YNiB4 (Pbam) by r2SCAN => average partial charge on yttrium by Bader partitioning 1.79 e, average partial charge on nickel by Bader partitioning 0.21 e, average partial charge on boron by Bader partitioning -0.50 e
Ag7ZnGa2Sn2 (Cmmm) by r2SCAN => volume per atom 18.7 A^3/atom
Sc2Co3Zn (R-3m) by r2SCAN => real part of the dielectric constant at a wavelength of 633 nm -2.6, optical dielectric constant (imaginary part, 633 nm) 20
KHoZnSe3 (Cmcm) by r2SCAN+rVV10 => E(VB) − E(VB−1) 0.02 eV
Ti3TaFe (C2/m) by r2SCAN => second-order elastic constant C46 -12.6 GPa
CaMgGe2 (Pnma) by r2SCAN => average Bader volume per Ca atom 15.0 Å³, average Bader volume per Mg atom 7.4 Å³, average Bader volume per Ge atom 33.2 Å³
Y2ZnIn2 (C2/m) by r2SCAN => Y 4d PDOS at E_F (states/eV/Y atom) 0.76, Zn 3d PDOS at E_F (states/eV/Zn atom) 0.011, In 5s PDOS at E_F (states/eV/In atom) 0.017, In 5p PDOS at E_F (states/eV/In atom) 0.23
Co3FeN4 (I-42m) by r2SCAN => n(Co 3d) per atom summed over filled states 7.4, E_F-referenced center of mass of the occupied Co 3d partial DOS -2.86 eV, n(Fe 3d) per atom summed over filled states 6.4, E_F-referenced center of mass of the occupied Fe 3d partial DOS -3.04 eV, n(N 2p) per atom summed over filled states 4.1, E_F-referenced center of mass of the occupied N 2p partial DOS -5.83 eV
YbSn(PO4)2 (C2/c) by r2SCAN => volume per atom 12.6 A^3/atom
tantalum dioxide (P21/c) by r2SCAN => rigidity modulus 95.5 GPa, Young's modulus 254 GPa, Poisson's ratio ν 0.33, crystallographic density D_x 10.1 g/cm³, incompressibility K 251 GPa, universal anisotropy index A^U 0.33; vs measured: TaO2 (tetragonal, rutile-related): density 10.4 g/cm³
In2AlF5 (I4mm) by r2SCAN+rVV10 => second-order elastic constant C11 19.7 GPa, second-order elastic constant C12 16.5 GPa, second-order elastic constant C13 13.5 GPa, second-order elastic constant C33 19.4 GPa, second-order elastic constant C44 3.1 GPa, second-order elastic constant C66 2.0 GPa
tantalum oxyphosphate (Cc) by r2SCAN => closest P–O contact distance 1.52 Å, closest Ta–O contact distance 1.88 Å